Simulation summary

crystal  space group  method  remark  HfZrGe$_{2}$O$_{8}$–HfZrTi$_{2}$O$_{8}$ mixing energy (I$\bar{4}$ endmembers as reference) [meV atom⁻¹]
TiZrHfGeO$_{8}$  I$\bar{4}$  PBEsol  doubtful: it includes the strain energy of another functional's geometry  -8.357